Compound & Symmetry & System & Theory & Remark & Result \\
\hline
pilsenite (Bi4Te3) & - & - & PBEsol & - & lowest optical phonon at the zone centre (negative if imaginary) 29.78 cm⁻¹ \\
MoGaOBr4 & C2 & on the lattice of MoGaOCl4 & LDA & - & computed band gap 0.00 eV \\
Pb7SnSe8 & P4/mmm & - & r2SCAN & - & density 7.805 g/cm³; mean distance to the nearest neighbour 3.068 Å; lattice constant a 6.163 Å; lattice constant c 12.33 Å; mean distance from the Se site to its 6 nearest neighbours 3.082 Å \\
B3PAsSb & Cm & - & optPBE-vdW & - & hole mass (harmonic mean over directions) 0.256 m_e \\
ZrRuCoSi2 & I-4m2 & - & PBEsol+DMFT & - & computed band gap 0.00 eV \\
RbMgAuSe2 & Cmme & on the lattice of RbMgAuTe2 & SOGGA & without LO-TO splitting & highest zone-center phonon frequency 309 cm-1 \\
Cs2TiCl6 (cesium hexachlorotitanate) & Fm-3m & - & PBEsol & - & mean electronic relative permittivity 3.308; long-wavelength refractive index (mean over directions) 1.819; birefringence (extraordinary less ordinary index) 0.000 \\
WVSi2C4 & P3m1 & - & SevenNet-0 (machine-learned potential) & - & formation energy 0.03 eV/atom \\
K2Na2GeO4 & C2/m & - & HSE06 & - & volume 14.5 Å³/atom \\
La3YAl8 & P3m1 & - & PBEsol & - & volume 21.4 Å³/atom \\
PH4Br (phosphonium bromide) & P4/nmm & +1.5% shear strain between [100] and [001] & rVV10 & - & computed band gap 3.92 eV \\
SrMgAu2Zn2 & P-3m1 & - & PET-OMat-S (machine-learned potential) & - & formation energy -0.55 eV/atom \\
chalcopyrite cadmium germanium phosphide & - & -2% biaxial strain in the (110) plane & PBEsol & without LO-TO splitting & highest zone-center phonon frequency 392 cm-1 \\
SnGeSc2S5 & R3m & - & rVV10 & - & elastic constant C33 25.29 GPa; elastic constant C44 12.53 GPa; Poisson's ratio (Hill average) 0.261 \\
VIr2Rh & P4/mmm & - & r2SCAN & - & density of states within about 0.4 eV of the Fermi level 0.598 states/eV per atom; highest zone-centre vibration of the computed cell 261.4 cm⁻¹; energy of mixing from VIr3 and VRh3 in the Pm-3m structure -7.552 meV/atom \\
In2AlP2As & Cm & at 2 GPa & HSE06 & - & computed smallest direct gap 1.784 eV \\